With LDA, we obtain for trigonal Nb$_{2}$Co$_{4}$Al$_{3}$ in P-3m1 (remark: doubtful) a volume of 13 Å3/atom.

With GGA-PBEsol, we obtain for trigonal In$_{2}$AlPAs$_{2}$ in P-3m1 a volume of 20 Å3/atom.

With LDA, we obtain for Na2BeGeSb2 in P3m1 a C$_{33}$ of 41.29 GPa, a C$_{44}$ of 7.42 GPa, an optical transition energy (median) of 2.654 eV, a ν$_{H}$ of 0.283, a longitudinal sound velocity v$_{l}$ (polycrystalline) of 3.770 km/s and a v$_{t}$ (polycrystal) of 2.073 km/s.

Calculations on CH7P7S4 in Pc with rVV10 yield an electron effective mass of 3.27 mₑ.